Computed values

LDA run on TaRu5 in P-62m finished: magnetic moment = 0.00 Bohr magnetons per atom
r2SCAN run on Mg5NbRh6 in P-3m1 finished: magnetic moment = 0.00 Bohr magnetons per atom
r2SCAN run on Li3GaGeO5 in Pna2_1 finished: magnetic moment = 0.00 Bohr magnetons per atom
r2SCAN run on Pr2Tb3Si4 in Pnma (remark: 4f moments left out) finished: magnetic moment = 0.15 Bohr magnetons per atom